gas-phase ligand exchange TaH3Cp2 + AlCl3 → TaH3CpCl + AlCpCl2 / ωB97M-V//ωB97X-D3(BJ) / Eckart κ(T) for the highest transition state at T = 100 °C: 1 / Eckart κ(T) for the highest transition state at T = 200 °C: 1 / Eckart κ(T) for the highest transition state at T = 300 °C: 1 / Eckart κ(T) for the highest transition state at T = 400 °C: 1
the gas-phase protolysis SnCl4 + HBr → SnBrCl3 + HCl / ωB97M-V//ωB97X-D3(BJ) / Eckart κ(T) for the highest transition state at T = 100 °C: 1.2 / Eckart κ(T) for the highest transition state at T = 200 °C: 1.1 / Eckart κ(T) for the highest transition state at T = 300 °C: 1.1 / Eckart κ(T) for the highest transition state at T = 400 °C: 1.1
protonolysis reaction Ti(NH$_2$)Br$_3$(g) + NH$_3$(g) → Ti(NH$_2$)$_2$Br$_2$(g) + HBr(g) / ωB97M-V//ωB97X-D3(BJ) / Eckart κ(T) for the highest transition state at T = 100 °C: 1 / Eckart κ(T) for the highest transition state at T = 200 °C: 1 / Eckart κ(T) for the highest transition state at T = 300 °C: 1 / Eckart κ(T) for the highest transition state at T = 400 °C: 1
gas-phase oxidative addition Ir(hfac)(CO)$_2$ + HI → IrH(hfac)I(CO)$_2$, hfac: hexafluoroacetylacetonate / ωB97M-V//ωB97X-D3(BJ) / Eckart κ(T) for the highest transition state at T = 100 °C: 1 / Eckart κ(T) for the highest transition state at T = 200 °C: 1 / Eckart κ(T) for the highest transition state at T = 300 °C: 1 / Eckart κ(T) for the highest transition state at T = 400 °C: 1